formula; space group; theory; computed energy band gap [eV]
MoPb2; P6222; DFT (LDA); 0.00